Computed values

L12 GaFe3 (uniaxial strain ∥ [111]: +1.5%, transverse dimensions constant) was studied in HISS (remark: doubtful: the cells may be in different spin or electronic states, so their differences needn't come from the stated change), where its magnetic moment equals 2.06 μB/atom.
Within MACE-MPA-0 (machine-learned potential), monoclinic Pb3Sn3S2Te4 (space group Pm) is found to have a bulk modulus of 31 GPa.
Within DFT (PBEsol), triclinic TlIBr6 (space group P-1) is found to have a formation energy of -0.45 eV/atom.
Within hybrid DFT (HSE06), Lu3FeO6 (space group Cmc21) (on the lattice of La3FeO6) is found to have a magnetic moment of 0.50 μB/atom.
Within hybrid DFT (HSE06), hexagonal intermetallic CeZnCd (space group P6_3/mmc) is found to have a calculated band gap of 0.00 eV.
Within r2SCAN+rVV10, trigonal VSn2Se5Te (space group P3m1) is found to have a density of 5.905 g/cm³, a mean distance to the nearest neighbour of 2.681 Å, a lattice constant a of 3.781 Å, a lattice constant c of 18.42 Å and a mean distance from the V site to its 6 nearest neighbours of 2.570 Å.
Rb2SrZn2S4 (space group C2/m) was studied in SevenNet-0 (machine-learned potential), where its volume equals 27.4 Å³/atom.
Within PET-OMat-S (machine-learned potential), trigonal intermetallic Ti5Cu3Ga2 (space group P3m1) is found to have a bulk modulus of 93 GPa.
Within mTASK, monoclinic C12H4Cl4S4 (space group P2_1/c) is found to have a calculated band gap of 3.06 eV.
cubic potassium vanadium telluride K3VTe4 (space group I-43m) was studied in DFT (PBEsol) (remark: without LO-TO splitting), where its highest zone-center phonon equals 295 cm-1.
Within PBEsol0, Sr2ScAuO6 (space group Fm-3m) (at 9 GPa) is found to have a calculated smallest direct gap of 4.203 eV.
Hf2PdN (space group Cmcm) was studied in HSE12s, where its calculated band gap equals 0.00 eV.
monoclinic AgNa5As2S8 (space group Pm) (under uniaxial strain of +0.75% in the [010] direction) was studied in DFT (PBEsol), where its energy relative to the unstrained cell equals 0.086 meV/atom and its uniaxial stress, positive in tension equals 0.233 GPa.
Within MACE-MPA-0 (machine-learned potential), hexagonal palladium platinum germanide PdPtGe (space group P6_3mc) is found to have a shear modulus (Hill average) of 44.20 GPa, a Young's modulus (Hill average) of 120.9 GPa, an elastic constant C11 of 231.5 GPa, an elastic constant C12 of 142.4 GPa, an elastic constant C13 of 126.8 GPa and an elastic constant C33 of 157.6 GPa.
Within DFT (r2SCAN), rhombohedral AlB4NP4 (space group R3m) (under an applied pressure of 5 GPa) is found to have a volume of 11.6 Å³/atom.
Bi3O4Br (space group P4/mmm) was studied in DFT (PBEsol), where its formation energy equals -1.31 eV/atom.